DFT results

[r2SCAN+SOC] Y2CH2 [P-3m1, no. 164], geometry optimized at the r²SCAN level: specific Sharvin conductance, (0001) plane = 0.0616 ×10¹⁵ S/m², specific Sharvin conductance, (10-10) plane = 0.0491 ×10¹⁵ S/m², specific Sharvin conductance, (11-20) plane = 0.0489 ×10¹⁵ S/m², specific Sharvin conductance, (10-11) plane = 0.0503 ×10¹⁵ S/m²
[PBEsol] V2B3 [Cmcm] (remark: not checked against measurements): specific Sharvin conductance, (111) plane = 0.778 ×10¹⁵ S/m², ballistic conductance per area, mean over all planes = 0.748 ×10¹⁵ S/m²
[r2SCAN] NiTaAs [Pnma, no. 62], relaxed using the r2SCAN functional, b the shortest axis and c the longest: specific Sharvin conductance, (111) plane = 0.152 ×10¹⁵ S/m²
[r2SCAN] Ga9Pt2Y3 [Immm, no. 71], relaxed using the r2SCAN functional, a the shortest axis and c the longest: specific Sharvin conductance, (111) plane = 0.413 ×10¹⁵ S/m²
[PBEsol] Li2AuIn [F-43m], r2SCAN structure: specific Sharvin conductance, (001) plane = 0.771 ×10¹⁵ S/m², specific Sharvin conductance, (110) plane = 0.750 ×10¹⁵ S/m², specific Sharvin conductance, (111) plane = 0.766 ×10¹⁵ S/m²
[TASK] CsCl-type AgMg (remark: not checked against measurements): specific Sharvin conductance, (001) plane = 0.770 ×10¹⁵ S/m², specific Sharvin conductance, (110) plane = 0.786 ×10¹⁵ S/m², specific Sharvin conductance, (111) plane = 0.835 ×10¹⁵ S/m², ballistic conductance per area, mean over all planes = 0.797 ×10¹⁵ S/m²
[r2SCAN+SOC] SnAgLu [P-62m, no. 189], geometry optimized at the r²SCAN level: specific Sharvin conductance, (0001) plane = 0.131 ×10¹⁵ S/m², specific Sharvin conductance, (10-10) plane = 0.0814 ×10¹⁵ S/m², specific Sharvin conductance, (11-20) plane = 0.0788 ×10¹⁵ S/m², specific Sharvin conductance, (10-11) plane = 0.121 ×10¹⁵ S/m²
[r2SCAN] ZnNi2Ge [Fm-3m, no. 225], geometry optimized at the r²SCAN level: specific Sharvin conductance, (001) plane = 1.06 ×10¹⁵ S/m², specific Sharvin conductance, (110) plane = 1.04 ×10¹⁵ S/m², specific Sharvin conductance, (111) plane = 1.05 ×10¹⁵ S/m²
[r2SCAN] AlTa3C2 [P63/mmc, no. 194], geometry optimized at the r²SCAN level: specific Sharvin conductance, (0001) plane = 0.0823 ×10¹⁵ S/m², specific Sharvin conductance, (10-10) plane = 0.0992 ×10¹⁵ S/m², specific Sharvin conductance, (11-20) plane = 0.100 ×10¹⁵ S/m², specific Sharvin conductance, (10-11) plane = 0.0990 ×10¹⁵ S/m²
[HSE06] Heusler InAg2Y, geometry optimized at the r²SCAN level: specific Sharvin conductance, (001) plane = 0.420 ×10¹⁵ S/m², specific Sharvin conductance, (110) plane = 0.423 ×10¹⁵ S/m², specific Sharvin conductance, (111) plane = 0.452 ×10¹⁵ S/m²
[LAK] delta-TaN [Fm-3m] (remark: not checked against measurements; the lattice has imaginary phonons at 295 K in one or more functionals): specific Sharvin conductance, (001) plane = 1.48 ×10¹⁵ S/m², specific Sharvin conductance, (110) plane = 1.64 ×10¹⁵ S/m², specific Sharvin conductance, (111) plane = 1.68 ×10¹⁵ S/m², ballistic conductance per area, mean over all planes = 1.61 ×10¹⁵ S/m²
[LAK] TlAu5K3 [Imma, no. 74], at the r2SCAN equilibrium geometry, lattice constants ordered a < c < b: specific Sharvin conductance, (001) plane = 0.171 ×10¹⁵ S/m², specific Sharvin conductance, (100) plane = 0.245 ×10¹⁵ S/m², specific Sharvin conductance, (010) plane = 0.163 ×10¹⁵ S/m², specific Sharvin conductance, (110) plane = 0.244 ×10¹⁵ S/m², specific Sharvin conductance, (101) plane = 0.224 ×10¹⁵ S/m², specific Sharvin conductance, (011) plane = 0.168 ×10¹⁵ S/m²